First-principles data

We ran r2SCAN on MgZnPtO₄ (Imma) and found that its splitting of the top two valence bands is 0.37 eV.
We ran r²SCAN+rVV10 on C20H10F2N2O2 (P-1) and found that its splitting of the top two valence bands is 0.73 eV.
We ran r²SCAN+rVV10 on BiHg₄Se₂Cl₅ (P2₁/c) and found that its splitting of the top two valence bands is 0.04 eV.
When BaTi(AsO₄)₂ (C2/m) is calculated with r2SCAN, the splitting of the top two valence bands is 0.01 eV.
When CsRb₂LiO₂ (Pnnm) is calculated with r²SCAN+rVV10, the splitting of the top two valence bands is 0.00 eV.
We ran r2SCAN on LiPdRhO₄ (Imma) and found that its splitting of the top two valence bands is 0.15 eV.
When Sr₅Ga₂F₁₆ (Ccce) is calculated with r2SCAN, the splitting of the top two valence bands is 0.00 eV.
We ran r2SCAN on Y3AlO6 (R-3) and found that its splitting of the top two valence bands is 0.02 eV.
When CaLaAgTe₂Se (Cmcm) is calculated with r²SCAN+rVV10, the splitting of the top two valence bands is 0.19 eV.
We ran r2SCAN on BiMg₂InO₆ (R3) and found that its splitting of the top two valence bands is 0.00 eV.
We ran r²SCAN+rVV10 on C18H16O5 (P-1) and found that its splitting of the top two valence bands is 0.00 eV.
When Y4Se7S (P1) is calculated with r2SCAN, the splitting of the top two valence bands is 0.01 eV.
When PbYIO6 (P-31c) is calculated with r2SCAN, the splitting of the top two valence bands is 0.91 eV.
When triclinic La₂W₂O₉ is calculated with r2SCAN, the splitting of the top two valence bands is 0.13 eV.
When W₂MoTe₄Se₂ (P3m1) is calculated with r²SCAN+rVV10, the splitting of the top two valence bands is 0.15 eV.
When double perovskite Ca₂MgWO₆ is calculated with r2SCAN, the splitting of the top two valence bands is 0.00 eV.
We ran r²SCAN+rVV10 on Ca6S5 (C2/m) and found that its splitting of the top two valence bands is 2.93 eV.
When C₃H₅NO₃ (P2₁/c) is calculated with r²SCAN+rVV10, the splitting of the top two valence bands is 0.00 eV.
When TlIn₂Br₂Cl (I4/mmm) is calculated with r²SCAN+rVV10, the splitting of the top two valence bands is 0.31 eV.
When Ti₂Ru₃Sb₂ (R3m) is calculated with r2SCAN, the splitting of the top two valence bands is 0.00 eV.
We ran r²SCAN+rVV10 on C3H4N2O2 (C2/c) and found that its splitting of the top two valence bands is 0.00 eV.
When Ti₃Sn₂O₁₀ (Cmm2) is calculated with r2SCAN, the splitting of the top two valence bands is 0.03 eV.
We ran r2SCAN on Ba2SrTeO6 (R-3) and found that its splitting of the top two valence bands is 0.04 eV.
We ran r2SCAN on HgCd₂F₆ (P4₂/mnm) and found that its splitting of the top two valence bands is 0.00 eV.
We ran r2SCAN on Na2Cr2O7 (P-1) and found that its splitting of the top two valence bands is 0.01 eV.
When NaBiW₂O₈ (I4̄) is calculated with r2SCAN, the splitting of the top two valence bands is 0.79 eV.
We ran r2SCAN on La₂CdGeO₆ (R3̄) and found that its splitting of the top two valence bands is 0.00 eV.
When CaAgScCl₆ (P3̄1c) is calculated with r²SCAN+rVV10, the splitting of the top two valence bands is 0.00 eV.
We ran r²SCAN+rVV10 on KCdGeBr₅ (C2/c) and found that its splitting of the top two valence bands is 0.54 eV.
When RbIn(CO₃)₂ (R3̄) is calculated with r2SCAN, the splitting of the top two valence bands is 0.02 eV.
We ran r²SCAN+rVV10 on C₁₃H₁₀ClNO (P1̄) and found that its splitting of the top two valence bands is 0.01 eV.
When Cs₃Pb₂Cl₄F₃ (Imm2) is calculated with r²SCAN+rVV10, the splitting of the top two valence bands is 0.33 eV.